Calculated properties

When the reaction Mo((CH3)3CN)2Cl2* + BH2* → Mo((CH3)3CN)2Cl* + BH2Cl* on Mo(110) is calculated with rev-vdW-DF2 (remark: this method missed its lab check), the energy barrier measured from the isolated adsorbed reactants is 0.93 eV.

When the gas-phase reaction TiI4 + NH3 → TiI3(NH2) + HI is calculated with transition-state theory on ωB97M(2)//PBE0-D3(BJ) (remark: not checked against measurements; the barrier from the reactants' complex may be much higher), the log10 of the pseudo-first-order rate coefficient (s⁻¹) at 200 °C under 100 Pa of the co-reactant is -5.9, the log10 of the pseudo-first-order rate coefficient (s⁻¹) at 300 °C under 100 Pa of the co-reactant is -4.2 and the log10 of the pseudo-first-order rate coefficient (s⁻¹) at 400 °C under 100 Pa of the co-reactant is -3.0.

When an inhibitor layer of isopropanol (bound by iPrOH → C3H7O* + ½ H2) on bare TiN(100) (1.78 nm² cell, 0.6 molecules per nm²) is calculated with r²SCAN+rVV10 (remark: its electronic state is in doubt), the electron work function is 2.78 eV.

When the gas-phase reaction CH3CCC(CH3)O → CH3CCCO + CH3 is calculated with ωB97M-V//PBE0-D3(BJ), the reaction enthalpy at 298 K is 359.6 kJ/mol.

When substitutional Ga on the Y site in trigonal YOF is calculated with HSE06 (remark: the host's gap may be too narrow), the charge-state transition level (0/2-) referenced to the VBM is 5.03 eV and the charge-state transition level (0/2-) under the CBM is 1.60 eV.

We ran a collision-limit estimate on ωB97M-V//PBE0-D3(BJ) on the gas-phase reaction GeH3(OtBu) → GeH3 + OtBu (remark: not checked against measurements) and found that its log10 of the upper limit to the high-pressure-limit rate constant (s⁻¹) at 200 °C is -21.1, its log10 of the upper limit to the high-pressure-limit rate constant (s⁻¹) at 300 °C is -14.2 and its log10 of the upper limit to the high-pressure-limit rate constant (s⁻¹) at 400 °C is -9.4.

We ran ωB97M-V//ωB97X-D3(BJ) on the gas-phase dissociative electron attachment e⁻ + MoPhF5 → MoF5 + Ph⁻ (remark: not checked against measurements) and found that its reaction threshold energy from thermochemistry at 0 K is 0.20 eV.

When perovskite KNbO3 ((001) film at 0% biaxial strain, space group R3m, pseudocubic axes a ≤ b) is calculated with LDA (remark: the same calculation in PBEsol on the r2SCAN+rVV10 structure missed its lab check), the aa component of the electronic dielectric tensor is 5.86, the high-frequency dielectric constant along b is 5.86 and the high-frequency relative permittivity parallel to the c axis is 5.83.